According to r2SCAN0, a neutral Ge antisite on the Si site (Ge$_\text{Si}$) (site 1 of 4) in Sn$_{3}$Si$_{4}$Ge$_{7}$ [Imm2] (28 atoms/cell) has a computed maximum gap around the Fermi energy of 1.208 eV and a computed gap between the highest occupied and lowest unoccupied levels of 1.208 eV.